Crystal, Space group, System, Method, Result
AcAl₃(0001) surface, No. 194, slab: large, r²SCAN, E_ads(F) from r2SCAN -2.026 eV
Mg₂Rh₅ZnB₂, No. 127, -, r²SCAN, shear modulus G 93 GPa; Young's modulus of elasticity 240 GPa
NaGeTe2, P-1, (010) surface, r²SCAN+rVV10, surface energy σ 0.39 J m-2
NbRu₂Pt, No. 123, -, r²SCAN+rVV10, computed energy band gap 0.00 eV
2H-VSe₂, -, -, r²SCAN+rVV10, volume 20.6 A^3/atom
Ge3Sb4O12, I-43d, -, r²SCAN, theoretical density 5.07 g cm⁻³; decomposition energy (negative if stable) 8 meV atom⁻¹; atomization energy per atom 4.54 eV atom⁻¹
Lu₄Ti₃O₁₂, No. 2, -, r²SCAN, volume 11.7 A^3/atom
BaSrLa8Si6O26, P3, -, r²SCAN, net magnetization 0.00 μB per atom
CdGaSbSe, No. 160, -, HSE, computed minimum vertical gap between the valence and conduction bands 0.97 eV
La₃₆W₅TeO₇₂, No. 2, -, HSE, computed energy band gap 4.60 eV
α-V₂O₅, No. 59, neutral vanadium vacancy defect, r²SCAN+U, change in net magnetic moment per vacancy 1 Bohr magnetons
CaTa₂N₄, No. 63, -, "r²SCAN, harmonic", "lowest optical phonon frequency ω_opt(Γ) in r2SCAN (< 0 if imaginary) -131 cm-1; highest optical phonon frequency at the Gamma point calculated with r2SCAN without LO/TO splitting 882 cm-1; lowest phonon frequency at cell-doubling wave vectors from r2SCAN (negative values denote imaginary modes) -94 cm-1; softest unstable phonon frequency calculated with the r2SCAN functional (negative, or 0 if there is none) -131 cm-1; maximum phonon energy ħω_max (r²SCAN) 892 cm-1"
PdPt₁₅Se₁₆, No. 69, -, HSE, computed energy band gap 0.81 eV
Nb₃N₂(101̄1) surface, No. 167, -, r²SCAN, surface energy σ 2.48 J m-2
BaCa₇Hf₁₂O₃₂, No. 8, -, r²SCAN, theoretical density 6.83 g cm⁻³; decomposition energy (negative if stable) 76 meV atom⁻¹; atomization energy per atom 7.15 eV atom⁻¹
Rh₂In₅, No. 12, -, r²SCAN, enthalpy of formation -0.35 eV atom⁻¹
CdZn3S4, P-43m, -, r²SCAN, clamped-ion permittivity ε_∞ computed with the r2SCAN functional 5.46
LaNiSn, No. 62, -, GGA-PBEsol, enthalpy of formation -0.65 eV atom⁻¹
Sr₂PdSn₆, No. 164, neutral Sr vacancy defect, r²SCAN, change in net magnetic moment per vacancy 0.00 Bohr magnetons
Ir₂InB₂, No. 139, -, r²SCAN, volume 12.6 A^3/atom
Sc₃Hf₅N₈, No. 166, dilute Cu solute, r²SCAN, Cu solution energy E_sol 1.74 eV; enthalpy of dissolution per Cu atom at saturation 1.74 eV; ΔV_rel(Cu) -1.0 Å^3; heat of solution at saturation minus that from the element 0.00 eV
ZrVSi, No. 139, -, r²SCAN, site magnetic moment (max.) 0.86 Bohr magnetons; saturation magnetic polarisation J_s 0.00 T; abs((N_↑ − N_↓)/(N_↑ + N_↓)) at E_F 0.00 %; FM stabilisation energy against the most favourable competing order -11 meV per magnetic atom
Hg₇Cd₂₄RhTe₃₂, No. 215, -, r²SCAN+rVV10, site magnetic moment (max.) 1.49 Bohr magnetons; saturation magnetic polarisation J_s 0.00 T; FM stabilisation energy against the most favourable competing order -14 meV per magnetic atom
Cu₃GaS₄, No. 121, -, r²SCAN+rVV10, theoretical density 4.55 g cm⁻³; decomposition energy (negative if stable) 1 meV atom⁻¹; atomization energy per atom 3.98 eV atom⁻¹; DOS(E_F) 0.72 per eV per atom
Li3Mn3Ti2O10, C2/m, -, r²SCAN+U, site magnetic moment (max.) 3.34 Bohr magnetons; saturation magnetic polarisation J_s 0.00 T; FM stabilisation energy against the most favourable competing order -26 meV per magnetic atom
ordered W₀.₇₅Mo₀.₂₅Se₂, No. 187, N-on-Se substitution, "the study of a defect (r²SCAN+rVV10, against HSE06's band edges)", "defect formation energy E_f (E_F at midgap, most favorable chemical potentials) 1.42 eV"
Y₂Bi₂O₇, No. 4, -, "r²SCAN, at 0 K, by one route", spontaneous polarization 21.4 μC cm⁻²
La2Pt3GaSi4, Ibam, (211) surface, r²SCAN, E_vac − E_F 3.76 eV
CaPd₆Bi(110) surface, No. 123, -, r²SCAN, surface energy σ 1.24 J m-2
Li₃Mg₅PbBi₃, No. 160, -, r²SCAN, shear modulus G 27 GPa; Young's modulus of elasticity 65 GPa
NbSbO₄, No. 2, -, an optimally tuned hybrid (PBE-based), tuned short-range Fock exchange fraction α 21.2 %; ⟨r²⟩ − ⟨r⟩² of the Wannier function used for tuning 1.18 Å²
Sr₃Ga₂O₆, No. 139, -, HSEsol, computed energy band gap 2.92 eV